Calculated properties

Boltzmann equation in the hybrid HSE06 predicts that orthorhombic Gd₂TiO₅ (remark: without scattering by spins) has a ratio of the best direction's lattice thermal conductivity to the worst's at 300 K by the Boltzmann equation in HSE06 of 1.77, a lattice thermal conductivity in its worst direction at 300 K by the Boltzmann equation in HSE06 of 4.86 W/(m K) and a mean lattice thermal conductivity in HSE06 at 300 K of 6.21 W/(m K). Boltzmann equation in the hybrid HSE06 gives Mo₃Zn₃N (space group Fd-3m) (remark: without scattering by electrons; metallic, and in good metals electrons carry most of the heat; the lattice part leaves out scattering by electrons, so may be too high) a ratio of the best direction's lattice thermal conductivity to the worst's at 300 K by the Boltzmann equation in HSE06 of 1.00, a lattice thermal conductivity in HSE06 at 300 K in the worst direction of 10.0 W/(m K) and a mean lattice thermal conductivity at 300 K by the Boltzmann equation in HSE06 of 10.04 W/(m K). Boltzmann equation in the hybrid HSE06 predicts that Ga₂V₃O₈ (space group C2/c) (remark: without scattering by spins) has a ratio of the best direction's lattice thermal conductivity to the worst's at 300 K by the Boltzmann equation in HSE06 of 1.60, a lattice thermal conductivity in its worst direction at 300 K by the Boltzmann equation in HSE06 of 14.57 W/(m K) and a mean lattice thermal conductivity in HSE06 at 300 K of 19.8 W/(m K). Boltzmann equation in the hybrid HSE06 gives TiV2O4 (space group Fd-3m) (remark: without scattering by spins) a ratio of the best direction's lattice thermal conductivity to the worst's at 300 K by the Boltzmann equation in HSE06 of 1.00, a lattice thermal conductivity in its worst direction at 300 K by the Boltzmann equation in HSE06 of 28.95 W/(m K), a mean lattice thermal conductivity at 300 K by the Boltzmann equation in HSE06 of 28.95 W/(m K) and a mean lattice thermal conductivity in HSE06 at 300 K in grains of 50 nm of 11.6 W/(m K). Boltzmann equation in the hybrid HSE06 gives NiV2O6 (space group P-1) (remark: without scattering by spins) a ratio of the best direction's lattice thermal conductivity to the worst's at 300 K by the Boltzmann equation in HSE06 of 1.70, a lattice thermal conductivity in its worst direction at 300 K by the Boltzmann equation in HSE06 of 3.25 W/(m K) and a mean lattice thermal conductivity in HSE06 at 300 K of 4.4 W/(m K). Boltzmann equation in the hybrid HSE06 predicts that MgZn4Se5 (space group P3m1) has a ratio of the best direction's lattice thermal conductivity to the worst's at 300 K by the Boltzmann equation in HSE06 of 1.57, a lattice thermal conductivity in its worst direction at 300 K by the Boltzmann equation in HSE06 of 8.60 W/(m K), a mean width of the phonons, as a share of their frequency, at 300 K by the Boltzmann equation in HSE06 of 0.84 %, a mean lattice thermal conductivity at 300 K by the Boltzmann equation in HSE06 of 11.85 W/(m K) and a mean lattice thermal conductivity in HSE06 at 300 K in grains of 20 nm of 3.22 W/(m K). Boltzmann equation in the hybrid HSE06 predicts that Ni-diopside (CaNiSi₂O₆) (remark: without scattering by spins) has a ratio of the best direction's lattice thermal conductivity to the worst's at 300 K by the Boltzmann equation in HSE06 of 1.83, a lattice thermal conductivity in HSE06 at 300 K in the worst direction of 5.36 W/(m K) and a mean lattice thermal conductivity at 300 K by the Boltzmann equation in HSE06 of 7.03 W/(m K). Boltzmann equation in the hybrid HSE06 predicts that Sc3MoO6 (space group R-3) (remark: without scattering by spins) has a ratio of the best direction's lattice thermal conductivity to the worst's at 300 K by the Boltzmann equation in HSE06 of 1.03, a lattice thermal conductivity in its worst direction at 300 K by the Boltzmann equation in HSE06 of 11.84 W/(m K) and a mean lattice thermal conductivity in HSE06 at 300 K of 12.0 W/(m K). Boltzmann equation in the hybrid HSE06 gives BaZnAsF (space group P4/nmm) a ratio of the best direction's lattice thermal conductivity to the worst's at 300 K by the Boltzmann equation in HSE06 of 1.48, a lattice thermal conductivity in its worst direction at 300 K by the Boltzmann equation in HSE06 of 2.84 W/(m K), a mean width of the phonons, as a share of their frequency, in HSE06 at 300 K of 2.4 % and a mean lattice thermal conductivity at 300 K by the Boltzmann equation in HSE06 of 3.74 W/(m K). Boltzmann equation in the hybrid HSE06 gives Pr₂CuFeO₆ (space group P2₁/c) (remark: without scattering by spins) a ratio of the best direction's lattice thermal conductivity to the worst's at 300 K by the Boltzmann equation in HSE06 of 1.33, a lattice thermal conductivity in its worst direction at 300 K by the Boltzmann equation in HSE06 of 4.62 W/(m K) and a mean lattice thermal conductivity in HSE06 at 300 K of 5.6 W/(m K). Boltzmann equation in the hybrid HSE06 gives NiRhTeO₆ (space group P4₂nm) (remark: without scattering by spins) a ratio of the best direction's lattice thermal conductivity to the worst's at 300 K by the Boltzmann equation in HSE06 of 1.40, a lattice thermal conductivity in its worst direction at 300 K by the Boltzmann equation in HSE06 of 26.79 W/(m K) and a mean lattice thermal conductivity in HSE06 at 300 K of 30.37 W/(m K). Boltzmann equation in the hybrid HSE06 gives MgMnTi₂O₆ (space group R3) (remark: without scattering by spins) a ratio of the best direction's lattice thermal conductivity to the worst's at 300 K by the Boltzmann equation in HSE06 of 1.12, a lattice thermal conductivity in its worst direction at 300 K by the Boltzmann equation in HSE06 of 6.73 W/(m K) and a mean lattice thermal conductivity in HSE06 at 300 K of 7.27 W/(m K). Boltzmann equation in the hybrid HSE06 predicts that Hg₃ZnTe₄ (space group I-42m) (remark: k-mesh untested) has a ratio of the best direction's lattice thermal conductivity to the worst's at 300 K by the Boltzmann equation in HSE06 of 1.01, a lattice thermal conductivity in its worst direction at 300 K by the Boltzmann equation in HSE06 of 0.99 W/(m K) and a mean lattice thermal conductivity in HSE06 at 300 K of 1 W/(m K). Boltzmann equation in the hybrid HSE06 predicts that BaCaCrF₇ (space group P2₁/c) (remark: without scattering by spins) has a ratio of the best direction's lattice thermal conductivity to the worst's at 300 K by the Boltzmann equation in HSE06 of 1.26, a lattice thermal conductivity in its worst direction at 300 K by the Boltzmann equation in HSE06 of 0.86 W/(m K) and a mean lattice thermal conductivity in HSE06 at 300 K of 0.97 W/(m K). Boltzmann equation in the hybrid HSE06 gives 8H-ZnS (space group P6₃mc) a ratio of the best direction's lattice thermal conductivity to the worst's at 300 K by the Boltzmann equation in HSE06 of 1.35 and a mean width of the phonons, as a share of their frequency, in HSE06 at 300 K of 1.9 %. Boltzmann equation in the hybrid HSE06 predicts that VO (space group Pmmn) (remark: without scattering by spins) has a ratio of the best direction's lattice thermal conductivity to the worst's at 300 K by the Boltzmann equation in HSE06 of 1.37, a lattice thermal conductivity in HSE06 at 300 K in the worst direction of 49.4 W/(m K) and a mean lattice thermal conductivity at 300 K by the Boltzmann equation in HSE06 of 58.33 W/(m K). Boltzmann equation in the hybrid HSE06 predicts that LaCr₃(BO₃)₄ (space group R32) (remark: without scattering by spins) has a ratio of the best direction's lattice thermal conductivity to the worst's at 300 K by the Boltzmann equation in HSE06 of 1.03, a lattice thermal conductivity in its worst direction at 300 K by the Boltzmann equation in HSE06 of 8.82 W/(m K) and a mean lattice thermal conductivity at 300 K by the Boltzmann equation in HSE06 of 8.90 W/(m K). Boltzmann equation in the hybrid HSE06 gives MgMn₂(PO₄)₂ (space group P-1) (remark: without scattering by spins) a ratio of the best direction's lattice thermal conductivity to the worst's at 300 K by the Boltzmann equation in HSE06 of 1.58, a lattice thermal conductivity in its worst direction at 300 K by the Boltzmann equation in HSE06 of 2.98 W/(m K) and a mean lattice thermal conductivity at 300 K by the Boltzmann equation in HSE06 of 3.78 W/(m K).